Computed values

Calculations on the (100) surface of NaO2Cl (space group C2/c) (5.8 Å film) with DFT-PBEsol yield a surface energy of 0.2 J/m^2.
Calculations on rhombohedral La$_{2}$YLuO$_{6}$ (space group #146) with DFT (r2SCAN) yield a calculated widest band gap in the vicinity of the Fermi level of 4.413 eV and a calculated energy of the lowest unoccupied state relative to the highest occupied state of 4.413 eV.